Calculated properties

PBE run on Hf2 O8 Si1 Sn1 (space group Cmm2, #35) finished: transverse speed of sound in a polycrystal = 3.816 km/s, elastic Debye temperature = 561.8 K
r²SCAN run on O5 W1 Zr1 (space group Amm2, #38) finished: volume = 14.3 Å³/atom
WC run on B2 Mg1 O6 Sr2 (space group C2/m, #12), under biaxial strain of -0.75% in the (010) plane finished: mean electron effective mass = 0.48 m_e
r²SCAN run on C3 N4 Ti7 (space group R3m, #160), under biaxial strain of +0.75% in the (11-20) plane finished: strain normal to the (11-20) plane = -0.397 %